DFT results

SevenNet-l3i5 (machine-learned potential) run on Hf2NbZr3C3N3 (P31m) finished: formation energy = -1.20 eV/atom
revPBE run on Si3Ge2Sn (P3m1) (remark: doubtful: it includes the strain energy of another functional's geometry) finished: formation energy = 0.12 eV/atom
SevenNet-0+D3(BJ) (machine-learned potential) run on SbI3Cl7F (P1) finished: formation energy = -0.83 eV/atom
DFT-PBEsol run on In2GaAl2Sb5 (Imm2) finished: formation energy = -0.10 eV/atom
PET-OMat-S (machine-learned potential) run on TiIrSi2 (Pmc21) finished: formation energy = -0.51 eV/atom
r2SCAN+SOC run on Cs2PtCl5F (I4mm) finished: formation energy = -1.67 eV/atom
DFT-PBEsol run on RuCoAl (Cmcm) finished: formation energy = -0.16 eV/atom
rev-vdW-DF2 run on W3Ge2Si4 (C2/m) finished: formation energy = -0.06 eV/atom
DFT-PBE run on ZrGa3 (I4/mmm) finished: formation energy = -0.50 eV/atom
PBEsol+D3 run on In2Te5 (diindium pentatelluride) (Cmc21), freestanding sheet, thickness 1 layer (remark: doubtful: it includes the strain energy of another functional's geometry) finished: formation energy = -0.06 eV/atom
SevenNet-0 (machine-learned potential) run on Sr2HfSnO6 (I4/m) finished: formation energy = -2.85 eV/atom
rev-vdW-DF2 run on trigonal iron thiogallate, freestanding sheet, thickness 1 layer finished: formation energy = -0.60 eV/atom